Simulation summary

We ran PET-OMat-S (machine-learned potential) on Ni6SiTe2 (space group I4mm) and found that its enthalpy of formation is -0.28 eV atom⁻¹.
We ran PBEsol on HfZrO4 (space group P21/c) and found that its cell volume per atom is 12.6 A^3/atom.
We ran PBEsol on ZnCdGa₄O₈ (space group F4̄3m) (under 10 GPa) and found that its calculated minimum vertical band gap is 2.307 eV.
When VFeP₂S₆ (space group C2) ((001) biaxial strain, ε∥ = +2%, ε⊥ = 0) is calculated with r2SCAN+rVV10 (remark: doubtful: it includes the strain energy of another functional's geometry), the ΔE vs. the undeformed cell is 12.68 meV atom⁻¹.
We ran PBEsol on Li₂FeO₃ (space group C2/m) (-1% (001) biaxial strain) and found that its density of states within about 0.4 eV of the Fermi energy is 0.417 states/eV per atom, its largest local spin magnetic moment μ_spin is 1.682 μ_B, its ΔE vs. the undeformed cell is 1.653 meV atom⁻¹ and its ⟨σ∥⟩ (tension positive) is -3.082 GPa.
When In4SeS3 (space group P1) is calculated with LDA (remark: doubtful: it includes the strain energy of another functional's geometry), the enthalpy of formation is -0.56 eV atom⁻¹.
We ran PBE on Hf₃GeO₈ (space group Pmm2) (at the lattice parameters of Hf₃SnO₈) and found that its calculated minimum vertical band gap is 1.597 eV.
When Li2O (space group Fm-3m) (+2% biaxial strain in the (111) plane, other dimensions held) is calculated with PBE, the ΔE vs. the undeformed cell is 3.858 meV atom⁻¹ and the ⟨σ∥⟩ (tension positive) is 3.451 GPa.
We ran PBE on Sn₂Hg₃Zn₃S₈ (space group P3m1) and found that its calculated band gap is 0.00 eV.
We ran PBE on Ba₂SiN₂Cl₂ (space group C2/m) and found that its calculated minimum vertical band gap is 2.998 eV.
We ran PBE+D3(BJ) on a sheet of HgBr2 and found that its ionization energy is 6.69 eV.
We ran PBEsol on a 2D slab of tungsten(IV) sulfide (biaxially strained in plane by +1.5%) (remark: without LO-TO splitting) and found that its highest Γ-point phonon frequency is 431 cm^-1.
We ran PBEsol on Ta₂Ru₂IrCo₃ (space group C2/m) and found that its enthalpy of formation is -0.27 eV atom⁻¹.
We ran PBEsol on GeTiO₂Te (space group I4mm) and found that its calculated density is 6.082 g/cm³, its mean nearest-neighbour distance is 2.231 Å, its cell parameter a is 3.526 Å, its unit cell dimension c is 12.30 Å and its average nearest-neighbor distance at the 4-coordinate Ge site is 2.072 Å.
We ran LDA on BeZnSeTe (space group Pmm2) and found that its cell volume per atom is 21.4 A^3/atom.
We ran PBEsol on NbTi₃Si₄ (space group Pmmm) (+0.5% (001) biaxial strain) and found that its density of states within about 0.2 eV of the Fermi energy is 0.599 states/eV per atom, its ΔE vs. the undeformed cell is 0.337 meV atom⁻¹ and its ⟨σ∥⟩ (tension positive) is 0.771 GPa.
We ran PBEsol on BaCaPb₂O₆ (space group P4/mmm) and found that its cell volume per atom is 15.3 A^3/atom.
When AlB2N2P (space group Cm) is calculated with PBE+D3(BJ) (remark: doubtful), the hole conductivity effective mass (directional harmonic mean) is 0.515 m₀.
When TaNbC₂ (space group C2/m) is calculated with MACE-MPA-0 (machine-learned potential), the bulk modulus B is 359 GPa.
We ran SevenNet-l3i5 (machine-learned potential) on TiNbCoAl₅ (space group P4/mmm) and found that its second-order elastic constant C44 is 42.75 GPa, its νH is 0.385, its polycrystalline longitudinal sound velocity is 6.022 km s⁻¹, its aggregate shear-wave velocity VS is 2.601 km s⁻¹ and its ΘD (elastic) is 352.6 K.
When GaAlBi₂ (space group P3m1) (-3% uniaxial strain parallel to [0001]) is calculated with PW91, the calculated band gap is 0.00 eV.
When caesium magnesium chloride (space group R3̄m) is calculated with SevenNet-0 (machine-learned potential), the Hill-averaged shear modulus GH is 9.17 GPa, the polycrystalline Young's modulus (Hill) is 23.83 GPa, the second-order elastic constant C11 is 29.92 GPa, the second-order elastic constant C12 is 13.45 GPa, the second-order elastic constant C13 is 11.44 GPa and the second-order elastic constant C33 is 48.45 GPa.
We ran PBEsol on sodium bromide (space group Fm3̄m) (at the lattice parameters of AgBr) and found that its mean nearest-neighbour distance is 2.841 Å and its average nearest-neighbor distance at the 6-coordinate Na site is 2.841 Å.
We ran PBE+D3(BJ) on MgCdZn4O6 (space group Cm) (remark: doubtful: it includes the strain energy of another functional's geometry) and found that its enthalpy of formation is -1.57 eV atom⁻¹.
We ran PBE+U on Cs2RbMn2F9 (space group P63/mmc) and found that its enthalpy of formation is -2.89 eV atom⁻¹.
When Pb2SnTiO6 (space group R3m) is calculated with SevenNet-l3i5 (machine-learned potential), the enthalpy of formation is -1.83 eV atom⁻¹.
We ran PBE on Ca₂PtZn (space group Amm2) (-1.6% uniaxial strain parallel to [010]) and found that its calculated band gap is 0.00 eV.
We ran r2SCAN on GeSi₃O₈ (space group Immm) (under 8 GPa) (remark: without LO-TO splitting) and found that its highest Γ-point phonon frequency is 972 cm^-1.
When WMoN₂ (space group P3m1) (+1.5% (112̄0) biaxial strain) is calculated with AM05, the density of states within about 0.2 eV of the Fermi energy is 0.655 states/eV per atom, the ΔE vs. the undeformed cell is 7.528 meV atom⁻¹ and the ⟨σ∥⟩ (tension positive) is 6.674 GPa.
When In7NP3As3 (space group Imm2) is calculated with SevenNet-l3i5+D3(BJ) (machine-learned potential), the bulk modulus B is 66 GPa.
When Ni₃Zn (space group Pm3̄m) is calculated with PBEsol, the lowest optical-branch frequency at the BZ center (negative for an imaginary mode) is 186.7 cm^-1.
We ran r2SCAN on RbAgCl₂ (space group P3̄m1) and found that its hole conductivity effective mass (directional harmonic mean) is 1.659 m₀.